Calculated properties

bare Pt(111), reaction C6H17N2Si* + H2O → SiMe2(NMe2)2 + OH* at a full inhibitor layer of bis(dimethylamino)dimethylsilane (bound by SiMe2(NMe2)2 → SiC6H17N2* + ½ H2; 1.2 per nm²), 1.67 nm² cell, gas at 10 Pa
functional: transition-state theory on r2SCAN+rVV10
remark: this method missed its lab check on layers' densities and losses
Arrhenius activation energy of the reaction from the adsorbed state at 250 °C: 1.61 eV
log10 A (s⁻¹), reaction from the adsorbed state, 250 °C: 11.1
lg(k/s⁻¹) for the reaction starting from the adsorbed state, 250 °C: -4.4
log10 of the rate constant of the reverse reaction in s⁻¹ at 250 °C: 5.3
Ea for desorption of the gaseous product (Arrhenius, 250 °C): 1.60 eV
log10 of the pre-exponential factor for product desorption in s⁻¹ at 250 °C: 21.3

amorphous Al2O3 film surface with an areal OH density of 7.2/nm², reaction [C6H5O3P]H* + MoCl5 → [C6H5O3P]MoCl4* + HCl at a full inhibitor layer of phenylphosphonic acid (bound by PhPO3H2 + OH* → PC6H6O3* + H2O; 3.6 per nm²), surface cell area 1.11 nm², p = 10 Pa
functional: transition-state theory on rev-vdW-DF2//r2SCAN+rVV10
remark: not checked against measurements; one patch of a glass that a learned potential made; the slab has a lower form; with estimated vibrations
Arrhenius activation energy of the reaction from the adsorbed state at 400 °C: 2.10 eV
lg(k/s⁻¹) for the reaction starting from the adsorbed state, 400 °C: -5.4
log10 of the reaction probability at 400 °C: -16.8

bare Cu(111), reaction TiI4 → TiI3* + I* at a full inhibitor layer of aniline (bound by aniline → C6H6N* + ½ H2; 5.4 per nm²), 1.48 nm² cell, gas at 10 Pa
functional: transition-state theory on rev-vdW-DF2//r2SCAN+rVV10
remark: not checked against measurements; from a constrained structure, not a true saddle; its electronic state is in doubt; with estimated vibrations
Arrhenius activation energy of the reaction from the adsorbed state at 400 °C: 4.20 eV
lg(k/s⁻¹) for the reaction starting from the adsorbed state, 400 °C: -18.3
log10 of the reaction probability at 400 °C: -33.4

β-Si3N4(0001) with 6.0 Cl and 6.0 NH per nm², reaction HfCl4 → HfCl4 (which only trades Cl with the surface, and is left with no bond to it), 1.50 nm² cell, gas at 10 Pa
functional: transition-state theory on rev-vdW-DF2//r2SCAN+rVV10
remark: this method missed its lab check on sticking probabilities
Arrhenius activation energy of the reaction from the adsorbed state at 250 °C: 1.58 eV
lg(k/s⁻¹) for the reaction starting from the adsorbed state, 250 °C: -3.4
log10 of the site-normalized forward reaction rate in s⁻¹ at 250 °C, treating the reaction as irreversible: -13.7

clean (110) facet of W, reaction C2H5S* + H2O → C2H6S + OH* at a full inhibitor layer of diethyl sulfide (bound by Et2S → C2H5S* + C2H5*; 2.7 per nm²), surface cell area 1.48 nm², p = 10 Pa
functional: transition-state theory on optB88-vdW//r2SCAN+rVV10
remark: r2SCAN+rVV10 missed its lab check on layers' densities and losses; the reference surface relaxed to a lower form
Arrhenius activation energy of the reaction from the adsorbed state at 250 °C: 0.54 eV
lg(k/s⁻¹) for the reaction starting from the adsorbed state, 250 °C: 5.5
log10 of the rate constant of the reverse reaction in s⁻¹ at 250 °C: 11.2
Ea for desorption of the gaseous product (Arrhenius, 250 °C): 1.42 eV
log10[k_des(product) (s⁻¹)] at 250 °C: 4.7
log10 of the reaction probability at 250 °C: -13.8

adsorbate-free amorphous HfO2, reaction [C6H5N]H* + Hf(NMe2)4 → [C6H5N]Hf(NMe2)3* + HNMe2 (Hf(NMe2)4 = tetrakis(dimethylamido)hafnium) at a full inhibitor layer of aniline (bound by aniline → C6H6N* + H*; 1.7 per nm²), surface cell area 1.19 nm², p = 10 Pa
functional: transition-state theory on r2SCAN+rVV10
remark: not checked against measurements; one patch of a glass that a learned potential made; with estimated vibrations
Arrhenius activation energy of the reaction from the adsorbed state at 250 °C: 2.02 eV
log10 A (s⁻¹), reaction from the adsorbed state, 250 °C: 13.1
lg(k/s⁻¹) for the reaction starting from the adsorbed state, 250 °C: -6.4
log10 of the rate constant of the reverse reaction in s⁻¹ at 250 °C: 4.8
log10 of the reaction probability at 250 °C: -13.0

amorphous SiO2 film surface with an areal OH density of 4.1/nm², reaction O-H* + Y(MeCp)3 → O-Y(MeCp)2* + MeCpH (Y(MeCp)3 = tris(methylcyclopentadienyl)yttrium) at a full inhibitor layer of (dimethylamino)trimethylsilane (bound by SiMe3(NMe2) + H* → SiC3H9* + C2H7N; 2.8 per nm²), less one molecule per cell,, surface cell area 1.45 nm², p = 10 Pa
functional: transition-state theory on HSE06-D3(BJ)//r2SCAN+rVV10
remark: not checked against measurements; one patch of a glass that a learned potential made; the slab has a lower form; with estimated vibrations
Arrhenius activation energy of the reaction from the adsorbed state at 250 °C: 0.96 eV
lg(k/s⁻¹) for the reaction starting from the adsorbed state, 250 °C: 1.8
log10 of the rate constant of the reverse reaction in s⁻¹ at 250 °C: 5.3
log10 of the reaction probability at 250 °C: -7.6

bare cubic-phase TaN(100) with a distortion, reaction Hf(NMe2)4 → C8H23HfN4* + H* (by C-H scission, on the surface's metal atoms; Hf(NMe2)4 = tetrakis(dimethylamido)hafnium) at a full inhibitor layer of (dimethylamino)trimethylsilane (bound by SiMe3(NMe2) → SiC5H14N* + ½ H2; 1.9 per nm²), less one molecule per cell,, surface cell area 1.54 nm², p = 10 Pa
functional: transition-state theory on rev-vdW-DF2//r2SCAN+rVV10
remark: not checked against measurements; its electronic state is in doubt; the ideal slab's distortion is peculiar to this cell; with estimated vibrations
Arrhenius activation energy of the reaction from the adsorbed state at 250 °C: 1.20 eV
lg(k/s⁻¹) for the reaction starting from the adsorbed state, 250 °C: 1.5
log10 of the reaction probability at 250 °C: -14.0